Simulation summary

| formula | symmetry | case | theory | remark | result |
|---|---|---|---|---|---|
| ordered Cd$_{0.4}$Zn$_{0.6}$S$_{0.4}$Te$_{0.6}$ | R3m | Zn$_{\mathrm{i}}$[0], 30-atom cell, from the pure elements | PET-OMAD-S (machine-learned potential) | - | formation energy 1.06 eV |
| Ta3B2 | P4/mbm | Ti substituting for Ta (12-fold site), 1 in 18 | DFT-r2SCAN | - | density of states within about 0.4 eV of the Fermi level 0.304 states/eV per atom |
| Nb3 O10 V1 | P1 | - | DFT-HSE06 | - | volume 13.4 Å³/atom |
| Ca1 Mg1 P1 | I4/mmm | - | DFT (LDA) | - | volume 20.0 Å³/atom |
| Hf1 Pt12 Sc3 | P4/mmm | Pt$_{\mathrm{Sc}}$[0] (site 2 of 2), 32-atom cell | DFT-PBEsol | - | density of states within about 0.4 eV of the Fermi level 0.687 states/eV per atom |
| Cu3 Pt4 W1(100) surface | I4/mmm | 9.7 Å film | DFT-PBEsol | - | density of states within about 0.2 eV of the Fermi level 0.692 states/eV per atom |
| Bi1 Mg1 Zn1 | - | sheet | DFT-r2SCAN | - | computed gap between filled and empty levels 0.000 eV |
| thortveitite-type indium disilicate | - | Nb$_{\mathrm{In}}$, 1 in 6 | DFT-r2SCAN | - | lattice constant a 6.660 Å; lattice constant b 8.704 Å; lattice constant c 4.676 Å; mean distance from the doped site to its 6 nearest neighbours 2.149 Å; change in volume per atom -0.059 % |
| Br2 K4 O1(100) surface | I4/mmm | 7.7 Å film | DFT-r2SCAN | - | ionization potential 2.55 eV |
| ordered ScAs$_{0.125}$P$_{0.375}$Sb$_{0.5}$ | I4/mmm | - | DFT-r2SCAN | - | density 4.694 g/cm³; mean distance to the nearest neighbour 2.806 Å; lattice constant a 7.973 Å; lattice constant c 11.29 Å; mean distance from As to its 6 nearest neighbours 2.853 Å; mean distance from P to its 6 nearest neighbours 2.809 Å |
| Ni5 O8(100) surface | C2/m | 9.0 Å film | PET-OMat-S (machine-learned potential) | not the ground state | surface energy 0.78 J/m2 |
| Pb4SSe3 | C2/m | (010) surface, 10.7 Å film | SCAN | - | electron affinity 4.23 eV |